Computed values

GeSiO4 (P2, No. 3) (lattice parameters set to SnSiO4 values) was studied in PBEsol, where its lowest zone-centre optic mode frequency (negative when imaginary) equals 54.37 cm^-1, its ⟨ε_∞⟩ equals 2.780 and its directionally averaged long-wavelength refractive index equals 1.667.
Within PBEsol, Sr2PbZrO6 (Fm-3m, No. 225) is found to have a lowest zone-centre optic mode frequency (negative when imaginary) of -188.3 cm^-1.